HSE06 on r2SCAN geometries predicts that the deformation-type intrinsic stacking fault (I2) on (0001) in Si (space group P63/mmc) (spacing between periodic images d = 51 Å) has a calculated band gap without the fault of 0.970 eV.
r2SCAN ΔSCF predicts that the C-H pair (C_Si–H_i) in 4H-SiC (space group P63mc) (4H polytype, charge -1, on the Si site with 4 C at 1.88 to 1.89 Å, atom: C with 3 Si at 1.78 Å, 1.6 Å from the defect) (remark: such values missed their lab check) has a core-level C 1s binding-energy shift (relative to the same site in the perfect crystal) of -2.21 eV, a core-level C 1s binding-energy shift (relative to the mean over C's sites in the perfect crystal) of -2.24 eV, an initial-state part of the C 1s shift (relative to the same site in the perfect crystal) of -1.99 eV and a final-state (screening) part of the C 1s shift (relative to the same site in the perfect crystal) of -0.22 eV.
r2SCAN predicts that the threading screw dislocation (TSD) in InN (space group P63mc) (Burgers vector b = [0001], ξ ∥ [0001], most stable core structure found, periodic dipole array, core–core distance 20 Å) (remark: the same calculation in HSE06 missed its lab check; the cell has little or no gap, so it may not be converged) has a highest filled level above the bulk valence band (with a bulk gap of 0.08 eV) of 0.89 eV and a lowest empty level above the bulk valence band (with a bulk gap of 0.08 eV) of 0.98 eV.
r2SCAN+rVV10 predicts that one CO2 molecule in amorphous hydrogenated silicon carbide (a-SiC:H) containing 42 at.% hydrogen (Si40C44H60 model) (static, min.-energy site, 1 cell, d(center–nearest atom) = 2.87 Å in pristine glass, min. contact d(O···H) = 2.44 Å) (remark: the glass is a bond-switching model; for the intact gas, which may also react with the glass) has a harmonic wavenumber of the guest with the glass held still (highest mode) of 2400 cm-1, a harmonic wavenumber of the guest with the glass held still (2nd highest mode) of 1350 cm-1, a harmonic wavenumber of the guest with the glass held still (3rd highest mode) of 640 cm-1, a harmonic wavenumber of the guest with the glass held still (4th highest mode) of 630 cm-1, a harmonic wavenumber of the guest with the glass held still (5th highest mode) of 90 cm-1 and a harmonic wavenumber of the guest with the glass held still (6th highest mode) of 90 cm-1.
r2SCAN+rVV10 predicts that initially clean AlN(10-10) after adsorption of 13.0 F atoms per nm² (surface unit cell of 0.93 nm²) (remark: a rebuilt layer, which a real surface needn't reach; not fully relaxed) has a shift of the vacuum level from the unmodified surface (against the potential deep in the slab) of 1.89 eV.
r2SCAN predicts that an extra Al atom in amorphous SiOₓ with x = 1.5 (charge +3, Fermi level at the gap centre, ⟨lowest-energy site⟩ averaged over the simulation cells) (remark: not checked against measurements; the glass is a bond-switching model) has a solution energy (against bulk Al) of 5.68 eV and a solution energy (against a free Al atom) of 2.10 eV.
HSE06-D3(BJ)//r2SCAN+rVV10 predicts that the ligand transfer F* + BCl3 → Cl* + BFCl2, which hands Cl to a top Ga atom (originally bonded to 5 F) on five-coordinate site of GaF3(01-12) (surface unit cell of 2.01 nm²) (remark: r2SCAN+rVV10 missed its lab check on barriers; a lower path may exist; the ligand ends on another atom; the saddle may be that of another motion) has an overall barrier (largest rise from any state to a later one, desorption included) of 0.19 eV.
HSE06 gives (Ca, Si)-codoped w-GaN with Ca on 25% and Si on 25% of cation sites (fully relaxed, single Ga24Ca12Si12N48 SQS, single domain) (remark: not checked against measurements) a piezoelectric constant e33 of 1.22 C/m², a piezoelectric constant e31 of -0.33 C/m², a piezoelectric constant e15 of -0.21 C/m² and a piezoelectric constant e31,f of a clamped film of -0.81 C/m².
rev-vdW-DF2 predicts that MoCl5 adsorbed on Mo(110), with half a layer of O in threefold hollows (2×1) (coverage 0.89 per nm², intact) (remark: partly dissociated, with a bond stretched by over 18%; at best metastable, as a reacted form is lower in r2SCAN+rVV10) has a shortest bond from adsorbate Cl to surface Mo of 2.52 Å.
LAK on r2SCAN geometries gives an O atom (neighbours Ga at 1.93 Å (which has 3 O), Zn at 1.99 Å (4 O), Zn at 2.00 Å (4 O), Zn at 2.08 Å (3 O); 2.46 Å from the defect) at an O vacancy holding one H (charge 0; as H on metal; the missing O was bonded to 1 Ga and 3 Zn; nearest metals Zn at 1.7 Å, Zn at 1.9 Å, Zn at 2.3 Å, Ga at 2.7 Å and Zn at 3.3 Å) in a-GaZnO (Ga:Zn = 1:2) (remark: a learned potential made the glass; this form is never the stable one in HSE06) a net s spin on the atom (in its PAW sphere) of 0.008 electrons and a net p spin on the atom (in its PAW sphere) of 0.059 electrons.
PBEsol ΔSCF on r2SCAN+rVV10 geometries predicts that an N atom (bonded to 2 C and Ta; accepting an H bond from O; one of 2 alike) of intact adsorbed Ta(NMe2)5 on amorphous InGaZnO4 with 6.9 OH per nm² (coverage 0.86 per nm²) (remark: not checked against measurements; one small patch, and a learned potential made the glass; the surface is metastable, as it has a lower form; at best metastable, as a reacted form is lower) has a core-level N 1s binding-energy shift (relative to N bonded to 2 C and Ta in gaseous Ta(NMe2)5, 1.45, 1.45 and 2.04 Å from its heavy neighbours) of -0.02 eV.
HSE06-D3(BJ)//r2SCAN+rVV10 predicts that the reaction HfI3* + F* → Hf vacancy + HfFI3(g) at a top Hf atom (originally bonded to 6 F) on HfF4(100) (surface unit cell of 1.52 nm²) (remark: not checked against measurements) has a desorption energy of the etch product of 2.63 eV.
HSE06 predicts that a Si vacancy in zircon (ZrSiO4) (charge -3, spin 1/2, about Cs symmetry, nucleus: Zr with 8 O at 1.91 to 2.37 Å, 4.52 Å from the atom with the most spin) (remark: this charge is never the stable one; the isotropic part is numerically unsure by about 3 MHz; the isotropic part lacks core polarization) has a principal ⁹¹Zr hyperfine value (smallest in size) of -2.57 MHz, a principal ⁹¹Zr hyperfine value (middle in size) of -2.67 MHz and a principal ⁹¹Zr hyperfine value (largest in size) of -4.30 MHz.
ωB97M-V//ωB97X-D3(BJ) gives the reaction ZrCl(OH)(g) → Zr(OH)(g) + Cl(g) (remark: not checked against measurements; a ground state's spin is unsure) a bond dissociation energy at 0 K of 5.12 eV.
transition-state theory on rev-vdW-DF2//r2SCAN+rVV10 gives the etch step (*Ge)2(*GeBr)GeBr + Br2(g) → (*Ge)2GeBr2 + *GeBr2 (Br2 breaking the Ge-Ge dimer bond) on Ge(100)-(2×1), with one Br on each dimer atom (1.28 nm² cell) (remark: r2SCAN+rVV10 missed its lab check on barriers; a lower path may exist) a log10 of the rate of crossing the barrier in s⁻¹ (from the gas at 1 Torr, per free site, 25 °C) of -2.1, a log10 of the rate of crossing the barrier in s⁻¹ (from the gas at 1 Torr, per free site, 250 °C) of -0.3, a log10 of the rate of crossing the barrier in s⁻¹ (from the gas at 1 Torr, per free site, 600 °C) of 0.8, a log10 of the rate constant of crossing the barrier in s⁻¹ (from the adsorbed state, 25 °C) of 4.3, a log10 of the rate constant of crossing the barrier in s⁻¹ (from the adsorbed state, 250 °C) of 7.7 and a log10 of the rate constant of crossing the barrier in s⁻¹ (from the adsorbed state, 600 °C) of 9.5.
PBE0-D3(BJ)//ωB97X-D3(BJ) gives the gas-phase protolysis Pt(MeCp)(CH3)3 + CH3OH → Pt(CH3O)(CH3)3 + MeCpH (MeCpH: 1-methylcyclopentadiene) (remark: the same calculation in ωB97M-V missed its lab check on transition metals' reaction enthalpies) a reaction enthalpy at 298 K of 146.1 kJ/mol.
r2SCAN+rVV10 predicts that a surface Si atom (bonded to 3 Ge, and to C of the adsorbate; level with the adsorbate-free surface's top heavy atom) beside reacted CH2 (turned into CH3 (with H from the slab, on Si)) on H-terminated Si0.5Ge0.5(100)-(2×1) (one H per dimer atom) (at a coverage of 0.82/nm²) (remark: one random arrangement of the alloy; other products may be lower) has a shortest bond length Si-Ge of 2.38 Å, a longest bond length Si-Ge of 2.45 Å and a bond length Si-C (to the adsorbate) of 1.88 Å.
LAK with a full core hole on r2SCAN geometries gives an O atom (neighbours Ga at 1.86 Å (which has 4 O), In at 2.20 Å (5 O), In at 2.20 Å (6 O), In at 2.25 Å (5 O)) in a-InGaO (In:Ga = 3:1) (no defects, quench #4, broadening = 1 eV, energy calibrated to expt. ZnO peak) (remark: not checked against measurements; a learned potential made the glass) a peak cross-section of the O K-edge absorption (1st of 2 peaks) of 1.11 Mb and a peak cross-section of the O K-edge absorption (2nd of 2 peaks) of 0.93 Mb.
r2SCAN+rVV10 gives 1,3-dimethylimidazol-2-ylidene adsorbed on bare monoclinic WO3(001) (coverage 0.92 × 10¹⁴ cm⁻², molecular state) (remark: a self-trapped state could be lower; the gap nearly closes, so it's sensitive to the cell and method) an adsorption energy (negative if bound) of -3.07 eV.
r2SCAN+rVV10 predicts that perovskite LaScO3 ((110) film at +2% biaxial strain, space group Pnma, pseudocubic axes a ≤ b) (remark: not checked against measurements) has a lattice constant a of 4.040 Å, a lattice constant b of 4.040 Å, a lattice constant c of 4.122 Å, a volume per formula unit of 67.21 Å³, a mean bond angle at the anions that join octahedra of 148.4 degrees and a largest deviation of a cell angle from 90° of 2.4 degrees.
r2SCAN + spin-orbit coupling + Boltzmann transport with a constant mean free path predicts that BaAu2 (space group P6/mmm) (r2SCAN lattice parameters and atomic positions) (remark: not checked against measurements) has a transverse orbital magnetoresistance Δρ/ρ (averaged over three axes, with field times mean free path at 100 T nm) of 1.2 %, a transverse orbital magnetoresistance Δρ/ρ (averaged over three axes, with field times mean free path at 1000 T nm) of 43 %, a longitudinal orbital magnetoresistance Δρ/ρ (averaged over three axes, with field times mean free path at 100 T nm) of 0.56 % and a longitudinal orbital magnetoresistance Δρ/ρ (averaged over three axes, with field times mean free path at 1000 T nm) of 10 %.
r2SCAN+rVV10//rev-vdW-DF2 gives the reaction TiCpNCl2* → TiNCl2* + (Cp)* on N/Ti-terminated TiN(100) (remark: this method puts whole depositions too far uphill) a reaction energy (each species adsorbed separately) of -0.18 eV.
r2SCAN + T-matrix and Boltzmann transport gives substitutional P on the Hf site in m-HfO2 (q = +1, P relaxed off-site, no electron–phonon scattering, defect density 1e20 cm⁻³, isotropic average) (remark: this method missed its lab check on dopants that give free carriers; the defect's scattering is probably a little low; the host's anharmonic force constants fit less well than usual) a lattice thermal conductivity at 200 K of 11.9 W/(m K), a lattice thermal conductivity at 400 K of 7.07 W/(m K) and a lattice thermal conductivity at 600 K of 5.21 W/(m K).
r2SCAN gives the vacancy-H pair (V_N–H_i) in β-Si3N4 (charge state -2, at the N site coordinated by 3 Si at 1.73–1.74 Å) (remark: such values missed their lab check) an initial-state N 1s binding-energy shift from the perfect crystal (mean over 2 atoms 2.5 Å from the defect's centre) of -1.82 eV, an initial-state N 1s binding-energy shift from the perfect crystal (mean over 2 atoms 2.6 Å from the defect's centre) of -0.98 eV, an initial-state N 1s binding-energy shift from the perfect crystal (one atom 3.0 Å from the defect's centre) of -1.52 eV, an initial-state N 1s binding-energy shift from the perfect crystal (mean over 2 atoms 3.2 Å from the defect's centre) of -1.47 eV, an initial-state N 1s binding-energy shift from the perfect crystal (one atom 3.4 Å from the defect's centre, the lower in value of 2 sorts there) of -0.98 eV and an initial-state N 1s binding-energy shift from the perfect crystal (mean over 2 atoms 3.4 Å from the defect's centre, the higher in value of 2 sorts there) of -0.91 eV.